Simulation summary

gas-phase reaction In(tBu)Cl2 → InHCl2 + Me2C=CH2 / ωB97M-V//PBE0-D3(BJ) (remark: not checked against measurements) / one-step activation enthalpy at 298 K 208.0 kJ mol⁻¹ / Gibbs activation energy of the one-step reaction at 298 K and 1 bar 213 kJ mol⁻¹ / Gibbs activation energy of the one-step reaction at 500 K and 1 bar 215 kJ mol⁻¹ / Gibbs activation energy of the one-step reaction at 700 K and 1 bar 218 kJ mol⁻¹
cluster of 4 ruthenium atoms on adsorbate-free CoSi$_{2}$(111) whose surface is a Si-Co-Si trilayer, not reacted with the substrate / r2SCAN+rVV10 (remark: this method missed its lab check; its magnetic state differs between methods; the flat form isn't level) / energy of the heaped or upright form less the flat-lying form 6.12 eV
Mo(110) (bare) against a-Si$_{3}$N$_{4}$ terminated by NH$_{2}$ at 4.3 per nm² and NH at 4.3 per nm², initial uptake of MoCl5 after the inhibitor (dimethylamino)trimethylsilane (100 Pa; a full layer wherever it stays), precursor gas at 10 Pa / transition-state theory on rev-vdW-DF2//r2SCAN+rVV10 (no better than guessing on published processes) (remark: this method missed its lab check on sticking probabilities; first steps on ideal surfaces, not a film's selectivity; one patch of a glass that a learned potential made; the limits are for a further step that takes 1 s or no time; the slab has a lower form; this approach missed its lab check on selectivity; uptake on Mo(110) may be too high; uptake on Si3N4 may be too high) / lower bound on the uptake rate on Mo(110) relative to that on Si$_{3}$N$_{4}$ at 550 °C, as log10 0.4 / log10(uptake rate on Mo(110) / uptake rate on Si$_{3}$N$_{4}$) at 550 °C, upper limit 1.4
freestanding (001)-oriented HfO$_{2}$ thin film 6 cation layers thick, cut from the ferroelectric orthorhombic Pca2_1 phase, 3 adsorbed H$_{2}$O per face in a 26 Å² cell, negative face given 1 H⁺ taken from the positive face, polar direction c / r2SCAN+rVV10 (remark: not checked against measurements; some molecules are loosely bound and turn easily; sensitive to the arrangement of H; the k-mesh can miss a band edge) / bulk-referenced electron affinity (positive polarization face) 1.39 eV / electron affinity χ of the negatively poled surface, referenced to the bulk conduction band minimum 0.27 eV
P21/c Hf$_{0.5}$Zr$_{0.5}$O$_{2}$ co-doped with 6.25% La and 6.25% Y on the cation sublattice, charge-compensated by vacancies on 3.12% of O sites, unstressed, disorder represented by a single Hf$_{14}$Zr$_{14}$La$_{2}$Y$_{2}$O$_{62}$ quasirandom cell / r2SCAN+rVV10 / effective coordination number of yttrium 6.4 / average first-shell bond length of Y 2.267 Å / effective coordination number of oxygen 3.3 / average first-shell bond length of O 2.142 Å
AlN(0001), with NH2 on three in four of the top Al atoms and NH3 on the rest, bis(cyclopentadienyl)dihydridomolybdenum adsorbed, 1.00 nm² cell / r2SCAN+rVV10 (remark: the polar slab has an unscreened field) / shift in the slab cell's dipole moment caused by adsorption (positive end towards vacuum counted as positive) 0.19 e Å / ΔE$_{ZPE}$ of adsorption 0.01 eV / adsorption entropy ΔS$_{ads}$ at 250 °C and 1 bar, harmonic approximation -171 J/(mol K)
YNiAl$_{3}$ (space group Pnma, no. 62), relaxed using the r2SCAN functional, b the shortest axis and c the longest / r2SCAN + Boltzmann transport with a constant mean free path (remark: this method missed its lab check; a component's sign depends on the scattering that is assumed; so anisotropic that a polycrystal's value can lie far from the mean) / weak-field ordinary Hall coefficient at 295 K with the magnetic field along the a axis 2.58 ×10⁻¹⁰ m³/C / normal Hall coefficient at 295 K (low field along b, negative for n-type conduction) 6.51 ×10⁻¹⁰ m³/C / ordinary part of the weak-field Hall coefficient at 295 K for H//c (R$_{H}$ < 0 if electron-like) -0.415 ×10⁻¹⁰ m³/C / 295 K ordinary Hall coeff. (low field, avg. over directions, − for electrons, + for holes) 2.89 ×10⁻¹⁰ m³/C
α-aluminum oxide (space group R$\bar{3}$c, no. 167), substitutional B impurity at the O site (B$_{O}$) / r2SCAN with HSE06 band edges / most positive stable charge 5 e / lowest value of q among the stable charge states -3 e
wurtzite Al0.75Sc0.25N with Hf on 6.25% of the cation sites and compensating vacancies on 2.08% of the cation sites, (0001) film at +1% biaxial strain, one quasi-random Al32Sc12Hf3N48 cell / r2SCAN+rVV10 / effective coordination number of nitrogen 3.7 / average first-shell bond length of N 1.950 Å
Si$_{0.5}$Ge$_{0.5}$(100)-(2×1):H with one H per dimer atom, C atom (in C3H7O2; bonded to H, 2 O and C) of reacted EtCOOH (turned into C3H7O2 (with H from the slab, on Si)), surface coverage 0.82 nm⁻² / r2SCAN+rVV10 (remark: one random arrangement of the alloy; other products may be lower) / bond distance R(C–H) 1.10 Å / d$_{min}$(C–O) 1.41 Å / longest C–O bond length 1.42 Å / bond distance R(C–C) 1.51 Å / vertical distance above the highest heavy atom of the adsorbate-free surface 1.8 Å
F⁻-induced Si–Ge bond scission in the SiGe model cluster SiH(GeH$_{3}$)(OH)-GeH$_{3}$ in water, microsolvated by 3 extra waters, 1 mol/L etchant, associative route / r2SCAN-D4/SMD//B3LYP-D4 (remark: this method missed its lab check) / Gibbs free energy change from the separated reactants to the product complex at 25 °C -48.6 kJ mol⁻¹
the reaction Ni(CH2CHCH2)Cp(g) + SiH4(g) → NiSi(s) + 8/5 CpH(g) + 11/5 H2(g) / ωB97M(2) with measured sublimation enthalpies and rev-vdW-DF2's formation energy of the solid (remark: the same calculation in ωB97M-V missed its lab check) / ΔH$_{rxn}$(298 K) -0.10 eV
pristine Ru(0001), ordered monolayer of the thiol C11H25NS (R-SH → RS* + ½ H2, R = 11-aminoundecyl) / BEEF-vdW on rev-vdW-DF2 geometries (remark: not checked against measurements; a small difference, which magnifies errors) / energy change per molecule added on taking the packing density from 3.97 to 4.54 per nm² (negative if energy is released) -2.0 eV / energy change per molecule added on taking the packing density from 4.54 to 5.29 per nm² (negative if energy is released) -3.5 eV
N vacancy near the interface of pseudomorphic Al$_{0.25}$Ga$_{0.75}$N on GaN(0001), 6.1 Å into the Al0.25Ga0.75N from interface 1, the Ga face, (0001), of GaN against Al0.25Ga0.75N, at a site bonded to 1 Al + 3 Ga, Fermi level at the VBM of GaN, against N2 molecules / HSE (remark: one site in one model; not checked against measurements) / formation energy of the defect with charge q = +3 0.43 eV / formation energy of the defect with charge q = +2 0.98 eV / formation energy of the defect with charge q = +1 1.43 eV / formation energy of the defect with charge q = 0 4.58 eV / formation energy of the defect with charge q = -1 7.90 eV
H interstitial in 5:1:6 (In:Ga:Zn) amorphous In-Ga-Zn oxide, avg. over sites / r²SCAN (remark: a learned potential made the glass; not checked against measurements; some of its traps are shallow in r2SCAN, and may ionise in a larger cell) / E(OH beside 2 trapped e⁻) − E(hydride) at charge -1 -0.44 eV
the gas-phase dissociation RuO2Br2⁺ → RuO2Br + Br⁺ / ωB97M-V//ωB97X-D3(BJ) (remark: not checked against measurements) / 0 K dissociation energy 3.35 eV
amorphous oxide with a metal composition of In:Ga:Zn = 1:4:1, O atom (bonded to 3 Ga; 3.26 Å from the defect) at an O vacancy holding one H (charge -1; as H on metal; the missing O was bonded to 3 Ga; nearest metals Ga at 1.5 Å, Ga at 1.6 Å, Ga at 2.1 Å, Ga at 2.7 Å and Ga at 3.4 Å) / HSE06 on r2SCAN geometries (remark: such values missed their lab check; a learned potential made the glass; metals trap two of the electrons, and in HSE06 such forms are almost never as stable as charge +1) / ¹⁷O QCC (C_Q) 5.56 MHz
bare Mo(110), reaction Ru(EtCp)2 → C14H17Ru* + H* (by C-H scission; Ru(EtCp)2 = bis(ethylcyclopentadienyl)ruthenium) at a full inhibitor layer of 3-hexyne (bound by hexyne → C6H9* + ½ H2; 3.3 per nm²), less one molecule per cell,, 1.54 nm² cell, gas at 10 Pa / transition-state theory on rev-vdW-DF2//r2SCAN+rVV10 (remark: not checked against measurements; with estimated vibrations) / activation energy for reaction out of the adsorbed state from the Arrhenius equation at 250 °C 0.40 eV / common logarithm of the forward reaction rate coefficient (per second, from the adsorbed state) at 250 °C 9.1 / log10(k$_{rev}$/s⁻¹) at 250 °C 3.2 / log10 of the reactive sticking probability at 250 °C -4.4
electron-induced ion-pair dissociation of gaseous AlCl(OH$_{2}$) into H$_{2}$O⁺ and AlCl⁻ / r2SCAN-D4//ωB97X-D3(BJ) (remark: not checked against measurements) / thermochemical threshold E$_{th}$(0 K) 12.37 eV
SiO$_{2}$ (amorphous, OH surface density 4.1/nm²), etch step (*O)SiF3 + CH2F2(g) → *OCH2F + SiF4(g) (CH2F2 breaking the last Si-O back bond; once the site has reacted with 2 HF), at the silicon atom originally bound to fluorine at 1.56, 1.57 and 1.57 Å and to oxygen at 1.60 Å, with the 1.60 Å bond being cleaved, 1.45 nm² slab model / RPBE//r2SCAN+rVV10 (remark: not checked against measurements; a better way to the gas may need less; one patch of a glass that a learned potential made; one site of one small amorphous model; the surface is metastable, as it has a lower form) / desorption energy E$_{des}$ of the volatile product -0.34 eV
the aqueous cleavage of the Si-N bond of Si(NHSiH3)2F-NHSiH3 (a cluster model of silicon nitride) by NH2OH (by its O), 3 further explicit waters, etchant at 1 mol/L, associative path / ωB97M-V/SMD//B3LYP-D4 (remark: this method missed its lab check; ωB97M-V's Si-N barriers are far below those from measured etch rates) / effective activation Gibbs energy at 25 °C (maximum rise above the lowest preceding minimum, reactants included) 69.9 kJ mol⁻¹ / log10 of the Eyring rate constant per bond (s⁻¹) at 25 °C and 1 M etchant 0.5 / log_10 of the per-bond second-order Eyring rate constant (M⁻¹ s⁻¹) at 25 °C in the dilute limit 0.5
indium gallium zinc oxide (space group R3m, no. 160), substitutional Bi impurity at the Ga site (Bi$_{Ga}$) / DD-RSH-CAM (remark: a further charge may be stable) / most positive stable charge 2 e / lowest value of q among the stable charge states 0.00 e
zinc-blende GaAs (space group F-43m), vacancy of As next to interstitial H, charge -1, spin 1/2, about C1 symmetry, nucleus: As with 4 Ga at 2.44 to 2.48 Å, 2.48 Å from the atom with the most spin / r2SCAN on HSE06 geometries (remark: this charge is never the stable one; the isotropic part lacks core polarization; in a test radical the isotropic part was over 25% off the all-electron value) / ⁷⁵As isotropic hyperfine coupling constant a$_{iso}$ 132 MHz / ⁷⁵As anisotropic hyperfine constant b (A∥ = a + 2b) 16.6 MHz
gaseous propionic acid (EtCOOH), C atom (bonded to 2 O and C), isolated molecule / r2SCAN ΔSCF on r2SCAN+rVV10 geometries / C 1s XPS binding energy on the vacuum scale with single-line experimental calibration 294.97 eV / C 1s binding energy shift relative to C bonded to 4 H in gas-phase CH$_{4}$ 4.13 eV / C 1s XPS shift due to initial-state effects, relative to C with 4 bonded H neighbors in CH$_{4}$ vapor 4.26 eV / final-state term of ΔBE(C 1s) vs. gas-phase CH$_{4}$ (reference C bonded to 4 H) -0.13 eV
the gas-phase reaction Al(CH3CH(CH3)O)(CH3)2 + cyclo[NHSiH2NHSiH2] → Al(cyclo[NSiH2NHSiH2])(CH3)2 + CH3CH(CH3)OH, second reactant: a molecular model of a silazane ring of two Si; surface modeled: silicon nitride / PW6B95-D3(BJ)//ωB97X-D3(BJ) (remark: not checked against measurements; the saddle lies below the separated products; a structure keeps a stray imaginary mode) / enthalpic barrier at 298 K from infinitely separated reactants along the singlet reaction path -34.8 kJ mol⁻¹
HfCl4 adsorbed on bare Rh(111), coverage 1.01 per nm², intact / r2SCAN+rVV10 / adsorbate charge state from Bader charge analysis (net charge, electron gain negative) -0.13 e / change in work function on adsorption (ΔΦ) 0.28 eV
Co4/Co(0001), lowest-energy 2D structure, lying flat / RPBE / d$_{min}$(Co-Co) in the cluster 2.41 Å / shortest bond length to surface Co 2.34 Å / Bader charge transfer from the cluster to the support (positive when the cluster loses electrons) 0.11 e / total Hirshfeld spin moment of the cluster 8.2 μ_B / cluster adhesion energy referenced to the unrelaxed gas-phase cluster in its supported shape (positive means bound) 8.09 eV
Br_Si in PtSi(011) (Si-terminated, top-plane site), Br relaxes to an off-site position, axes chosen so that b < a < c / r2SCAN+rVV10 on rescaled rev-vdW-DF2 geometries (remark: the same calculation in rev-vdW-DF2 missed its lab check on pure metals; metastable, as the impurity lies lower away from the site) / substitution energy ΔE$_{sub}$ (Br source: HBr gas minus 0.5 H$_{2}$, Si sink: solid Si) -0.56 eV / segregation energy E$_{seg}$ with respect to the same type of site at a depth of 5.1 Å (negative if this site is favoured) -4.02 eV
splitting of adsorbed MoO$_{2}$Br into adsorbed MoO$_{2}$ and one bromine adatom on the silicon-terminated (10$\bar{1}$1) plane of hexagonal MoSi$_{2}$ / optB88-vdW//rev-vdW-DF2 (remark: the same calculation in rev-vdW-DF2 missed its lab check) / forward activation barrier from the adsorbed reactant 0.58 eV
iridium monosilicide (space group Pnma, no. 62), N$_{i}$ migration, along [010], the fastest diffusion direction, p(NH$_{3}$) = p(H$_{2}$) = 1 bar, assuming a dilute solution and no compound formation / PBEsol + harmonic transition-state theory on rescaled r2SCAN geometries and vibrations (remark: not checked against measurements; reaching this path from the most stable site may cost more) / log10 permeability in atoms/(m·s) at 100 °C -26.5 / log10 permeability in atoms/(m·s) at 400 °C -4.3 / log10 permeability in atoms/(m·s) at 800 °C 6.2
free pair of neutral barium and bismuth atoms, lowest electronic state obtained, classical binary collision, repulsive part of the potential only, energy in the centre-of-mass frame / scalar-relativistic r2SCAN (remark: not checked against measurements) / momentum-transfer cross section at 100 eV 6.76 Å² / momentum-transfer cross section at 300 eV 4.25 Å² / momentum-transfer cross section at 1000 eV 2.41 Å² / momentum-transfer cross section at 3000 eV 1.34 Å²
single boron atom on a perfect, unsupported monolayer of hexagonal BN / HSE06-D3(BJ) on r2SCAN+rVV10 geometries (remark: r2SCAN+rVV10 missed the one such barrier measured; bonds of the sheet break open; the atom probably desorbs more easily than it passes; changing places with one of the sheet's atoms may be far easier; partly strain, at r2SCAN+rVV10's lattice constant) / energy barrier for passing through the sheet from the landing site 2.05 eV